Compound; System; Functional; Result
activated complex in the gas-phase protolytic reaction between NbCl₅ and CH₃SH that yields Nb(CH₃S)Cl₄ and HCl; singlet PES; ωB97X-D3(BJ); "H-Cl distance (forming bond) 1.46 Å; H–Cl Mayer bond order (forming bond) 0.57"
product complex (PC) for AlCl₂F + HF → AlClF₂ + HCl (protolysis, gas phase); calculated as a singlet; ωB97X-D3(BJ); "hydrogen–chlorine distance for the bond that the reaction forms 1.29 Å; hydrogen-chlorine bond order from Mayer analysis for the bond that the reaction forms 0.93"
the reactant complex of the gas-phase protolysis MoO2Cl2 + CH3SH → MoO2(CH3S)Cl + HCl; singlet; ωB97X-D3(BJ); "hydrogen–chlorine distance for the bond that the reaction forms 3.07 Å; hydrogen-chlorine bond order from Mayer analysis for the bond that the reaction forms 0.00"